Compound  Space group  Case  Method  Result
Zr$_3$Al  No. 221  random distribution of Zr on the Al sublattice, 5.8 defects per 100 lattice sites, i.e. 23% of the Al sublattice  DFT-PBEsol  closest Al···Al contact 4.31 Å; closest Al···Zr contact 2.98 Å; closest Zr···Zr contact 2.95 Å
NiAl  No. 221  random distribution of In on the Al sublattice, 25.0 defects per 100 lattice sites, i.e. 50% of the Al sublattice  DFT-PBEsol  closest Al···Al contact 2.81 Å; closest Al···In contact 2.87 Å; closest Al···Ni contact 2.37 Å; closest In···In contact 2.89 Å; closest In···Ni contact 2.51 Å; closest Ni···Ni contact 2.57 Å